{"formula": "NaBH4", "sg": "Pnma", "xc": "r2SCAN", "rms displacement along one axis at 298 K (Na) [Å]": 0.168, "rms displacement along one axis at 298 K (B) [Å]": 0.145, "rms displacement along one axis at 298 K (H) [Å]": 0.224}
{"formula": "r-BS", "sg": "R-3m", "xc": "r²SCAN+rVV10", "rms displacement along one axis at 298 K (B) [Å]": 0.076, "rms displacement along one axis at 298 K (S) [Å]": 0.071}
{"formula": "triclinic MgGaAlTe2Se2", "sg": "#1", "xc": "r²SCAN+rVV10", "rms displacement along one axis at 298 K (Mg) [Å]": 0.128, "rms displacement along one axis at 298 K (Ga) [Å]": 0.112, "rms displacement along one axis at 298 K (Al) [Å]": 0.115, "rms displacement along one axis at 298 K (Te) [Å]": 0.114, "rms displacement along one axis at 298 K (Se) [Å]": 0.115}
{"formula": "monoclinic KAsOF4", "sg": "#14", "xc": "r2SCAN", "rms displacement along one axis at 298 K (K) [Å]": 0.155, "rms displacement along one axis at 298 K (As) [Å]": 0.125, "rms displacement along one axis at 298 K (O) [Å]": 0.142, "rms displacement along one axis at 298 K (F) [Å]": 0.170}
{"formula": "orthorhombic CaPtIn2", "sg": "#63", "xc": "r2SCAN", "rms displacement along one axis at 298 K (Ca) [Å]": 0.106, "rms displacement along one axis at 298 K (Pt) [Å]": 0.088, "rms displacement along one axis at 298 K (In) [Å]": 0.092}
{"formula": "CeHf3O8", "sg": "P1", "xc": "r2SCAN", "rms displacement along one axis at 298 K (Ce) [Å]": 0.059, "rms displacement along one axis at 298 K (Hf) [Å]": 0.056, "rms displacement along one axis at 298 K (O) [Å]": 0.075}
{"formula": "FeB-type HfSi", "sg": "#62", "xc": "r2SCAN", "rms displacement along one axis at 298 K (Hf) [Å]": 0.056, "rms displacement along one axis at 298 K (Si) [Å]": 0.062}
{"formula": "monoclinic CsCrV2O7", "sg": "#13", "xc": "r²SCAN+U", "rms displacement along one axis at 298 K (Cs) [Å]": 0.120, "rms displacement along one axis at 298 K (Cr) [Å]": 0.067, "rms displacement along one axis at 298 K (V) [Å]": 0.071, "rms displacement along one axis at 298 K (O) [Å]": 0.089}
{"formula": "tetragonal ZrTa2N", "sg": "#129", "xc": "r2SCAN", "rms displacement along one axis at 298 K (Zr) [Å]": 0.060, "rms displacement along one axis at 298 K (Ta) [Å]": 0.061, "rms displacement along one axis at 298 K (N) [Å]": 0.066}
{"formula": "MgInGaTe4", "sg": "I-4", "xc": "r²SCAN+rVV10", "rms displacement along one axis at 298 K (Mg) [Å]": 0.136, "rms displacement along one axis at 298 K (In) [Å]": 0.128, "rms displacement along one axis at 298 K (Ga) [Å]": 0.121, "rms displacement along one axis at 298 K (Te) [Å]": 0.122}
{"formula": "orthorhombic Sr2PtH6", "sg": "#64", "xc": "r2SCAN", "rms displacement along one axis at 298 K (Sr) [Å]": 0.096, "rms displacement along one axis at 298 K (Pt) [Å]": 0.106, "rms displacement along one axis at 298 K (H) [Å]": 0.169}
{"formula": "BiNiSe", "sg": "P213", "xc": "r2SCAN", "rms displacement along one axis at 298 K (Bi) [Å]": 0.083, "rms displacement along one axis at 298 K (Ni) [Å]": 0.085, "rms displacement along one axis at 298 K (Se) [Å]": 0.083}